Computed values

Formula; System; Theory; Remark; ¹⁷O NMR quadrupolar coupling parameter C_Q [MHz]
Ga2O3 in the amorphous state; O atom (bonded to 3 Ga at 1.85 to 1.98 Å), quenched structure 2, no defects; HSE06 on r2SCAN geometries; "such values missed their lab check; a learned potential made the glass"; 4.02